Compound; Symmetry; Functional; Remark; Mixing energy relative to Zr2MnRh and Zr2FeRh in the P4/mmm structure [meV/atom]
orthorhombic Fe1 Mn2 Rh3 Zr6; Cmmm; HSE06; doubtful: a missing or small moment may come from starting with too little spin, or none; 40.16